DFT results

Task: estimate the DD-RSH-CAM result for a Co-for-Nb substitution (CoNb) in ζ-niobium pentoxide.
Answer: r_min(Co–O), charge state q = -3 2.00 Å and displacement of Co from the lattice site in charge state -3 0.14 Å

Task: estimate the rev-vdW-DF2 result for the reaction Al(C2H5)3* → Al(C2H5)2* + C2H5* on Al-terminated RuAl(100) precovered with 1.9 PF3 per nm² (1.07 nm² cell) (remark: this method missed its lab check on clean surfaces' barriers; no saddle, and the path may rise further).
Answer: barrier along the proposed path, relative to the gas-phase reactant -1.36 eV

Task: estimate the HSE result for a B–Al defect pair (BSi–AlSi) in sinoite (disilicon dinitride oxide) (charge +1, spin 3/2, about C1 symmetry, nucleus: O with 2 Si at 1.60 to 1.64 Å, 4.62 Å from the atom with the most spin).
Answer: ¹⁷O HFC principal value Aii (lowest in magnitude) -2.08 MHz, principal component of A(¹⁷O) with the second-largest magnitude -2.13 MHz, largest-magnitude principal value of the ¹⁷O hyperfine tensor -7.49 MHz and core correction A1c to the ¹⁷O Fermi-contact hyperfine coupling 1.35 MHz

Task: estimate the r²SCAN-D4//rev-vdW-DF2 result for gaseous GaC9H23N2 in the saturated vapor over solid Ga2(tBu)4(CH5N2)2 (CH5N2 has SMILES C[N-]N) (molecular crystal, P21/c, Z = 2 per primitive cell, hypothetical packing taken from the Al analogue, ordered model of a disordered structure) (remark: the same calculation in rev-vdW-DF2 missed its lab check on differences between like compounds; melting and decomposition are ignored; this method overstates metal-organics' vapor pressures, on average over tenfold).
Answer: mole fraction at T(P_vap = 1 Torr) 0.00019